Computed values

At the HSE06-D3(BJ)//r²SCAN+rVV10 level, diethylzinc adsorbed on a full inhibitor layer of butanethiol (bound by BuSH + OH* → C4H9S* + H2O; 3.3 per nm²) on amorphous HfO2 with 6.7 OH per nm² (1.19 nm² cell) (remark: not checked against measurements; one patch of a glass that a learned potential made) shows a non-dissociative adsorption energy (negative if bound) of -0.68 eV.

According to r²SCAN+rVV10, MoO2Cl2 adsorbed on a full inhibitor layer of methanesulfonic acid (bound by MeSO3H → CH3SO3* + ½ H2; 5.6 per nm²) on clean TiN(100) (cell footprint 1.78 nm²) (remark: not checked against measurements; its electronic state is in doubt) has a non-dissociative adsorption energy (negative if bound) of -0.45 eV.

According to ωB97M-V//r²SCAN+rVV10, HfCl4 adsorbed on a full inhibitor layer of (dimethylamino)trimethylsilane (bound by SiMe3(NMe2) + H* → SiC3H9* + C2H7N; 2.5 per nm²), less one molecule per cell, on α-cristobalite SiO₂(101) surface with a single-silanol density of 4.9 nm⁻² (cell footprint 1.63 nm²) (remark: not checked against measurements) has a non-dissociative adsorption energy (negative if bound) of -1.22 eV.

According to rev-vdW-DF2//r²SCAN+rVV10, Mo(CO)6 adsorbed on a full inhibitor layer of 1-octanethiol (bound by OctSH → C8H17S* + ½ H2; 6.1 per nm²) on clean W(110) (cell footprint 1.48 nm²) (remark: not checked against measurements) has a non-dissociative adsorption energy (negative if bound) of -0.25 eV.

At the r²SCAN+rVV10 level, bis(ethylcyclopentadienyl)ruthenium adsorbed on a full inhibitor layer of 1,3-diisopropylimidazol-2-ylidene (bound by IiPr → C9H15N2* + ½ H2; 1.9 per nm²), less one molecule per cell, on clean Ru(0001) (cell footprint 1.57 nm²) (remark: not checked against measurements) shows a non-dissociative adsorption energy (negative if bound) of -0.76 eV.